Calculated properties

## ordered W0.5Mo0.5S2, two-dimensional crystal
rev-vdW-DF2 results
CBM depth below vacuum: 4.1 eV

## InS, two-dimensional crystal
PBEsol+D3 results
CBM depth below vacuum: 4.5 eV

## W3S4Se2, two-dimensional crystal
DFT-PBE results
remark: doubtful
CBM depth below vacuum: 3.5 eV

## HfSSe, sheet
DFT-r2SCAN results
CBM depth below vacuum: 5.0 eV

## SnO, two-dimensional crystal, on the lattice of CdO
DFT-PBE results
CBM depth below vacuum: 3.2 eV

## BiSb3Te6, sheet
r2SCAN+rVV10 results
CBM depth below vacuum: 4.4 eV

## InAlO3, sheet
DFT-PBEsol results
remark: doubtful
CBM depth below vacuum: 7.2 eV

## CuF2, two-dimensional crystal, +2.4% biaxial strain in its plane
DFT-r2SCAN results
CBM depth below vacuum: 6.4 eV

## ordered In0.5Ga0.5Se, two-dimensional crystal, +0.75% biaxial strain in its plane
DFT-HSE06 results
remark: doubtful
CBM depth below vacuum: 4.3 eV

## KI, sheet
SCAN results
CBM depth below vacuum: 1.2 eV

## ordered In0.5Ga0.5S0.5Se0.5, two-dimensional crystal, +3% biaxial strain in its plane
PBE+D3(BJ) results
remark: doubtful
CBM depth below vacuum: 4.9 eV

## SnSe2, sheet
DFT-r2SCAN results
CBM depth below vacuum: 5.2 eV

## ordered AlTe0.25S0.25Se0.5, two-dimensional crystal
PBE+D4 results
remark: doubtful
CBM depth below vacuum: 3.9 eV

## GaCl3, two-dimensional crystal, on the lattice of ScCl3
DFT-r2SCAN results
CBM depth below vacuum: 4.4 eV

## GaP, sheet, on the lattice of GaAs
DFT (LDA) results
CBM depth below vacuum: 5.2 eV

## WSSe, two-dimensional crystal
WC results
remark: doubtful
CBM depth below vacuum: 3.2 eV

## ordered MoS1.5Se0.5, two-dimensional crystal, +2.4% biaxial strain in its plane
HSE06@PBE results
remark: doubtful
CBM depth below vacuum: 4.4 eV

## ordered WS1.5Se0.5, two-dimensional crystal, +2% biaxial strain in its plane
DFT-PBE results
remark: doubtful
CBM depth below vacuum: 4.3 eV

## Mn2PSbS6, two-dimensional crystal, on the lattice of Mn2PAsS6
DFT-PBE results
remark: doubtful
CBM depth below vacuum: 4.8 eV

## Bi2Sb2SeTe5, sheet
DFT-PBEsol results
remark: doubtful
CBM depth below vacuum: 4.4 eV

## MoTe2, two-dimensional crystal
DFT-PBEsol results
CBM depth below vacuum: 3.7 eV

## ZrSnS4, two-dimensional crystal
revPBE results
CBM depth below vacuum: 6.2 eV

## HgI2, two-dimensional crystal
DFT-PBE results
CBM depth below vacuum: 4.7 eV

## BiSb3Se2Te4, two-dimensional crystal, +1% biaxial strain in its plane
DFT-PBE results
CBM depth below vacuum: 4.6 eV

## ordered WSe1.5Te0.5, two-dimensional crystal, +0.75% uniaxial strain in its plane, at right angles to a shortest lattice vector
DFT-PBE results
remark: doubtful
CBM depth below vacuum: 3.8 eV

## ordered MoSe0.5Te1.5, two-dimensional crystal, +1% uniaxial strain along a shortest lattice vector
DFT-r2SCAN results
remark: doubtful
CBM depth below vacuum: 4.1 eV

## CsF, sheet
DFT-HSE06 results
CBM depth below vacuum: 0.8 eV

## PtSSe, two-dimensional crystal, +1% biaxial strain in its plane
MS2 results
remark: doubtful
CBM depth below vacuum: 4.8 eV

## TiSn3S8, two-dimensional crystal, on the lattice of ZrSn3S8
rSCAN results
CBM depth below vacuum: 6.1 eV

## SbI3, two-dimensional crystal
DFT-HSE06 results
CBM depth below vacuum: 3.9 eV

## GeTe, two-dimensional crystal, -1% biaxial strain in its plane
HSE06@PBE results
CBM depth below vacuum: 3.2 eV

## InSbSTe2, two-dimensional crystal
PBE+SOC results
remark: doubtful
CBM depth below vacuum: 5.3 eV